Computed values

Compound & Case & Method & Mn Hirshfeld charge [e] & Hirshfeld partial charge on the silyl ligand [e] & Lowest Hirshfeld charge on any carbonyl ligand [e] & Maximum Hirshfeld ligand charge q$_{max}$(CO) [e] & Hirshfeld N$_{α}$ − N$_{β}$ for the Mn atom & Hirshfeld spin population on the SiH₃ ligand \\
\hline
gaseous Mn(SiH3)(CO)4⁻ & doublet, anion of: tetracarbonyl(silyl)manganese & ωB97X-D3(BJ) & -0.15 & -0.23 & -0.16 & -0.15 & 0.58 & 0.04 \\